First-principles data

compound; space group; case; method; remark; result
interstitial H near the interface of nitrided SiO2 on 4H-SiC(11-20); -; 1.5 Å into the amorphous SiO2 from interface 2, bonded to 1 N at charge +1, bonded to 1 Si at charge -1, Fermi level at the VBM of 4H-SiC, against H2 molecules; HSE06 hybrid DFT; "one site in one model; not checked against measurements"; formation energy (charge -1) 3.70 eV
zinc selenide; F-43m; coherent (111) twin boundary, rotation twin, n = 10×10²⁰ cm⁻³; PBEsol on r2SCAN geometries; not checked against measurements; fault energy 14.1 mJ/m²
Si2N2O on Si(001); -; Si dangling bond (backed by three Si, a centre of the Pb family) near the interface, 0.8 Å into the Si from interface 1, total charge 0, reaction: Si-H + H′2 → Si-H′ + HH′; r2SCAN meta-GGA; "one path at one site in one model; the same calculation in HSE06 missed its lab check"; "forward barrier 2.38 eV; reverse barrier 2.48 eV; reaction energy (final less initial state) -0.10 eV"
ordered Hf0.5Zr0.5O2; Cmmm; In-on-Hf substitution; r2SCAN meta-GGA; -; "distance from the In atom to its nearest neighbour, O (charge 0) 2.13 Å; displacement of the In atom from the lattice site (charge 0) 0.08 Å; distance from the In atom to its nearest neighbour, O (charge -1) 2.13 Å; displacement of the In atom from the lattice site (charge -1) 0.00 Å"
reaction Ni(dmap)2(g) + 1/2 Si2H6(g) → NiSi(s) + 2 CH3N(CH3)CH2C(CH3)O(g) + 5/2 H2(g); -; dmap: 1-dimethylamino-2-propoxide; RPBE//rev-vdW-DF2; this method missed its lab check, putting depositions too far uphill; "electronic reaction energy -0.83 eV; reaction free energy with each gas at 1 bar (200 °C) -3.56 eV; reaction free energy with each gas at 1 bar (300 °C) -4.05 eV; reaction free energy with each gas at 1 bar (400 °C) -4.54 eV"
Si(100)-(2×1), with one F on each dimer atom; -; "etch step (*Si)2(*SiF)SiF + HF(g) → (*Si)(*SiF)SiF2 + *SiH (HF breaking the Si-Si back bond; biaxially strained by +2%), 1.23 nm² cell"; r2SCAN+rVV10; -; "Si-F distance at the transition state (a bond that the reaction forms) 1.92 Å; Si-H distance at the transition state (a bond that the reaction forms) 2.01 Å; F-H distance at the transition state (a bond that the reaction breaks) 1.03 Å; Si-Si distance at the transition state (a bond that the reaction breaks) 2.82 Å; lower bound on the transition state's imaginary frequency 348 cm-1"
gaseous Rh(acac)3; -; name: tris(acetylacetonato)rhodium; ωB97M-V//ωB97X-D3(BJ); -; "Rh 4d share of the extra electron's orbital in the relaxed anion 66 %; O 2p share of the extra electron's orbital in the relaxed anion 23 %; root-mean-square radius of the extra electron's orbital in the relaxed anion 1.7 Å"
amorphous HfO2 with 6.7 OH per nm²; -; "tetrakis(dimethylamido)hafnium adsorbed on a full inhibitor layer of methanesulfonic acid (bound by MeSO3H + OH* → CH3SO3* + H2O; 4.2 per nm²), less one molecule per cell,, 1.19 nm² cell"; ωB97M-V//r2SCAN+rVV10; "not checked against measurements; one patch of a glass that a learned potential made; the reference layer relaxed to a lower form"; molecular adsorption energy (negative if bound) -1.01 eV
manganese atom replacing rhodium at the Σ3 [1-10](112) symmetric tilt grain boundary in RhAl of CsCl type; -; 1 solute atom per 0.87 nm²; RPBE; not checked against measurements; Rice-Wang change in the work of separation per solute atom (negative if embrittling) (solute at its most stable site on either fracture surface) -0.43 eV
aqueous [Si(C3H3O4)(OH)3(H2O)]; -; "trigonal bipyramidal, singlet, ligand bound by 1 carboxyl O, protonated at carboxyl O; ligand, in any protonation state: malonate"; B3LYP-D4/C-PCM with 12 explicit outer waters; -; "mean bond length from Si to the ligand's carboxyl O 1.832 Å; mean bond length from Si to hydroxide 1.661 Å; mean bond length from Si to water 1.854 Å; number of hydrogen bonds donated to the outer waters 4; number of hydrogen bonds accepted from the outer waters 5"
bare TiN(100); -; "reaction HfCl4 → HfCl3* + Cl* at a full inhibitor layer of butanal (bound by butanal → C4H7O* + ½ H2; 5.6 per nm²), 1.78 nm² cell, gas at 10 Pa"; transition-state theory on r2SCAN+rVV10; "not checked against measurements; an unconfirmed saddle; other bonds change too; the product can fall back, so it assumes a further step that takes 1 s; with estimated vibrations"; "log10 of the net rate per site in s⁻¹, ignoring competing reactions (150 °C) 0.3; log10 of the net rate per site in s⁻¹, ignoring competing reactions (250 °C) -2.3; log10 of the net rate per site in s⁻¹, ignoring competing reactions (350 °C) -4.0"
gas-phase dissociative electron attachment e⁻ + Si(OMe)3(OAc) → Si(OMe)3⁻ + OAc; -; -; B2GP-PLYP-D3(BJ)//ωB97X-D3(BJ); not checked against measurements; thermochemical threshold energy at 0 K 4.08 eV
bare Mo(110); -; Si atom (bonded to 4 Cl) of intact adsorbed SiCl4, coverage 0.89 per nm²; r2SCAN+rVV10; at best metastable, as a reacted form is lower; "shortest bond length Si-Cl 2.02 Å; longest bond length Si-Cl 2.05 Å; height above the adsorbate-free surface's top heavy atom 3.5 Å"
SiH2SiH2 adsorbed on Si-terminated TaSi2(10-12); -; -; r2SCAN+rVV10//rev-vdW-DF2; "the same calculation in rev-vdW-DF2 missed its lab check; an adsorbate has partly split"; formation energy (against SiH4(g) and H2(g)) -1.60 eV
an O vacancy in amorphous In-Ga-Zn oxide (In:Ga:Zn = 1:1:2); -; Fermi level at the conduction band minimum, against ½O2; HSE06 (relaxed in HSE06); "a learned potential made the glass; not checked against measurements"; standard deviation over sites of the formation energy (charge +2) 0.55 eV
gas-phase reaction SiH(CH3)3 → Si(CH3)2 + CH4; -; -; optB88-vdW//PBE0-D3(BJ); the same calculation in ωB97M-V missed its lab check on main-group barriers; activation enthalpy at 298 K (one step) 285.0 kJ/mol
amorphous InGaZnO4 with a low mass density of 5.24 g cm⁻³; -; "O atom (bonded to 2 Ga and 1 Zn; 2.64 Å from the defect) at interstitial H (charge -1; as a hydroxyl; nearest metals Zn at 2.5 Å, Ga at 2.7 Å, In at 2.9 Å, Ga at 3.3 Å and Ga at 3.6 Å)"; r2SCAN meta-GGA; "such values missed their lab check; a learned potential made the glass; metals trap two of the electrons, and in HSE06 such forms are almost never as stable as charge +1; includes a lasting rearrangement of the glass"; "quadrupole coupling C_Q of ¹⁷O 3.74 MHz; field-gradient asymmetry η 0.59"
the gas-phase reaction W((CH3)3CN)2(N(CH3)2)2 → WH((CH3)3CN)2(N(CH3)2) + CH3NCH2; -; -; ωB97M(2)//PBE0-D3(BJ); not checked against measurements; reaction enthalpy at 298 K 157.6 kJ/mol
bare W(110); -; ordered monolayer of the amine C6H7N (R-NH2 → RNH2*, R = phenyl), 4.72 molecules per nm², 2 per cell; optB88-vdW on rev-vdW-DF2 geometries; "not checked against measurements; noisy by about 0.05 eV"; work function of the uncoated surface 5.06 eV
reactant complex of the gas-phase abstraction Ir(EtCp)(chd) + H → Ir(cyclo[CH2CHCHCHCHCH])(EtCp) + H2; -; "doublet; chd: 1,3-cyclohexadiene"; ωB97X-D3(BJ); -; "entropy at 298 K and 1 bar relative to the separated reactants -86.9 J/(mol K); Ir-H distance (additional bond between the two reactants) 1.59 Å; Ir-H Mayer bond order (additional bond between the two reactants) 0.93; total Hirshfeld charge on the first reactant's atoms 0.07 e; net spin population on the first reactant's atoms 0.98"
reaction Ir(EtCp)(chd)* → Ir(chd)* + (EtCp)* on Ir(111); -; chd: 1,3-cyclohexadiene; rev-vdW-DF2; "this method missed its lab check; DFT didn't follow the whole path; the saddle is mainly another motion than the bond's breaking"; "activation barrier from the adsorbed reactant 0.42 eV; energy of the transition state relative to the gas-phase reactant -0.87 eV"
α-quartz SiO2; P3221; Mg on Si's site next to Sn on Si's site, net spin 0 μB at charge 0 and 1 μB at charge -1; r2SCAN meta-GGA; it has rearranged away from the named sites; "mass-weighted displacement ΔQ between the charge states (0/-1) 12.01 amu^½ Å; largest displacement of an atom between the charge states (0/-1) 1.00 Å"
TiCl4/hydroxylated bixbyite In2O3(111), bridging OH density 3.4 nm⁻²; -; intact molecule, surface coverage 0.56 nm^-2; RPBE-D3//r2SCAN+rVV10; "not checked against measurements; a bond of the surface opens"; adsorption energy (negative if bound) -1.98 eV
corundum (alumina); -; pair made of a C-on-Al substitution and a C-on-Al substitution, charge +2, Ci symmetry, local vibrational mode: the 3rd highest of 6, shared by the defect's C and C; PBEsol at r2SCAN's lattice; its lab check passed, but had no case like this; harmonic wavenumber 1320 cm-1